First-principles data

Task: estimate the PBEsol result for Ba2RuRhGe2 in P-4m2.
Answer: formation energy from the elements -0.6 eV/atom

Q: What does HSE06 give for Ba2TiFeO6 in Fm-3m?
A: The formation energy from the elements is -2.5 eV/atom.

Q: What does PBEsol give for Y4PSb3 in Cmmm, no. 65?
A: The formation energy from the elements is -1.3 eV/atom.

Q: What does r²SCAN give for PtHgS2 in P3m1, no. 156?
A: The formation energy from the elements is -0.3 eV/atom.

Task: estimate the AM05 result for Mg2Sc6CO in Fm-3m, no. 225.
Answer: formation energy from the elements -0.9 eV/atom

Task: estimate the RPA@r2SCAN result for Na2GeMoN4 in I-4, no. 82.
Answer: formation energy from the elements -0.3 eV/atom

Q: What does r²SCAN give for Cs2TeN2 in R-3m?
A: The formation energy from the elements is -0.8 eV/atom.

Q: What does HSE06 give for Ta3B4 in Immm, no. 71?
A: The formation energy from the elements is -0.9 eV/atom.

Task: estimate the PET-OMat-S (machine-learned potential) result for CaYRu2Si2 in P4mm, no. 99.
Answer: formation energy from the elements -0.7 eV/atom

Task: estimate the LDA result for AgCdGaSe3 in Cm, no. 8 (remark: doubtful: it includes the strain energy of another functional's geometry).
Answer: formation energy from the elements -0.4 eV/atom

Q: What does RPA@r2SCAN give for ScMoV4 in F-43m, no. 216?
A: The formation energy from the elements is 0.1 eV/atom.

Q: What does r2SCAN+D3(BJ) give for Pt3Te4Se2 in R3, no. 146?
A: The formation energy from the elements is -0.4 eV/atom.

Task: estimate the optB86b-vdW result for Fr2Au6Se3S in Cm (remark: doubtful: it includes the strain energy of another functional's geometry).
Answer: formation energy from the elements -0.4 eV/atom

Task: estimate the HSE06 result for Mg2Al3InSe8 in R-3m, no. 166.
Answer: formation energy from the elements -1.0 eV/atom

Q: What does HSE06 give for CrAl2 in P6/mmm, no. 191?
A: The formation energy from the elements is 0.4 eV/atom.

Q: What does PBEsol give for LaAuZn2Si in Imm2?
A: The formation energy from the elements is -0.6 eV/atom.

Task: estimate the PET-MAD-S 1.6 (machine-learned potential) result for BaCuYSe3 in P21/m.
Answer: formation energy from the elements -1.8 eV/atom

Q: What does r2SCAN+D3(BJ) give for TlGaO2Cl2 in C2/c?
A: The formation energy from the elements is -1.3 eV/atom.

Task: estimate the PBEsol result for Ti3Pt3PbSi2 in Imm2.
Answer: formation energy from the elements -0.8 eV/atom

Task: estimate the vdW-DF-C09 result for HfNbC2 in P4/mmm (remark: doubtful: it includes the strain energy of another functional's geometry).
Answer: formation energy from the elements -0.9 eV/atom

Task: estimate the mBEEF result for BaPb2SnTe4 in P4/mmm, no. 123.
Answer: formation energy from the elements -0.7 eV/atom

Task: estimate the LDA result for YAgSe2 in C2/m, no. 12.
Answer: formation energy from the elements -1.2 eV/atom

Task: estimate the revTPSS result for MgHfNiZn in F-43m.
Answer: formation energy from the elements -0.2 eV/atom

Q: What does PBEsol give for Ba4Cd2Bi3As in Cm, no. 8?
A: The formation energy from the elements is -0.8 eV/atom.

Q: What does WC give for In2GaAlSb2AsP in Cm, no. 8 (remark: doubtful: it includes the strain energy of another functional's geometry)?
A: The formation energy from the elements is -0.2 eV/atom.

Q: What does r²SCAN give for W3Ta in R-3m, no. 166?
A: The formation energy from the elements is -0.1 eV/atom.

Q: What does r²SCAN give for PdCo3Si4 in R3, no. 146?
A: The formation energy from the elements is -0.4 eV/atom.

Q: What does r2SCAN+SOC give for In4PAsSb2 in Cm, no. 8?
A: The formation energy from the elements is -0.3 eV/atom.

Task: estimate the PET-OMAD-S (machine-learned potential) result for MgTiCu2 in Fm-3m.
Answer: formation energy from the elements -0.1 eV/atom

Q: What does PET-OMAD-S (machine-learned potential) give for Pb6Se3TeS2 in C2/m, no. 12?
A: The formation energy from the elements is -0.5 eV/atom.

Task: estimate the HSE06 result for FePtRhGe in F-43m, no. 216 (remark: doubtful).
Answer: formation energy from the elements -0.4 eV/atom

Q: What does r2SCAN+rVV10 give for chalcopyrite AgInS2 in I-42d?
A: The formation energy from the elements is -0.6 eV/atom.